Simulation summary

Compound  Space group  Method  Result
As3Be3H3Mg2Zn  R3  LDA  density of states within about 0.4 eV of the Fermi level 0.127 states/eV per atom
As2Ga2InSb  Cm  HSE12  calculated band gap 0.85 eV